First-principles data

compound  case  method  remark  result
m-hafnium oxide  Mo at an interstitial site (Mo_i), global-minimum configuration found for each charge state  HSE06  the spin is unsure; not checked against measurements  lowest principal value of the elastic dipole (positive if it expands the crystal) (charge 0) 11.6 eV; middle principal value of the elastic dipole (positive if it expands the crystal) (charge 0) 16.0 eV; highest principal value of the elastic dipole (positive if it expands the crystal) (charge 0) 24.7 eV
bare C54-TiSi2(001)  surface Si atom (bonded to Si and 3 Ti, and to N of the adsorbate; level with the adsorbate-free surface's top heavy atom; one of 2 alike) beside intact adsorbed NO, coverage 0.64 per nm²  r²SCAN+rVV10  the thin slab distorts; the surface is metastable, as it has a lower form; at best metastable, as a reacted form is lower  bond length Si-Si 2.56 Å; shortest bond length Si-Ti 2.60 Å; longest bond length Si-Ti 2.83 Å; bond length Si-N (to the adsorbate) 1.88 Å
amorphous In-Zn oxide (In:Zn = 1:3)  O atom (neighbours Zn at 1.95 Å (which has 4 O), Zn at 2.13 Å (4 O), In at 2.18 Å (5 O), In at 2.30 Å (6 O); 2.21 Å from the defect) at an O vacancy (charge +2; the missing O was bonded to 1 In and 4 Zn; nearest metals Zn at 2.0 Å, Zn at 2.0 Å, In at 2.3 Å, Zn at 2.8 Å and Zn at 2.9 Å)  r2SCAN  not checked against measurements; a learned potential made the glass; without the cell's charged background, about 0.2 eV higher per unit of positive charge; with the core hole its sign may differ  initial-state O 1s binding-energy shift (relative to its element's mean in the defect-free film) 0.35 eV; initial-state O 1s binding-energy shift (relative to the same atom without the defect) 1.09 eV
polar Pca2₁ phase of HfO2 with 6.25 cat.% Sn  biaxially strained (+2%) (001) film, one Hf30Sn2O64 special quasi-random supercell, monodomain state, direction 1 the long axis and direction 3 the polar axis, with P measured from fluorite  r2SCAN  not checked against measurements  elastic constant C11 160 GPa; elastic constant C22 368 GPa; elastic constant C33 358 GPa; elastic constant C23 102 GPa; elastic constant C13 29 GPa; elastic constant C12 41 GPa